Simulation summary

PBE0 gives trigonal Y₂NAs (#156) a calculated smallest valence-to-conduction band gap at the same k-point of 2.711 eV.